Q: What does r²SCAN on HSE06 geometries give for Ru on Ti's site in tetragonal SrTiO3 (I4/mcm) (charge +1, spin 3/2, about C1 symmetry, nucleus: Sr with 12 O at 2.66 to 2.85 Å, 3.4 Å from the atom with the most spin, mean of 3 alike) (remark: some of the distortion may be the host's own; the isotropic part lacks core polarization)?
A: The isotropic hyperfine interaction constant A_iso for ⁸⁷Sr is -0.80 MHz and the b(⁸⁷Sr) (hyperfine convention A∥ = a + 2b) is -0.12 MHz.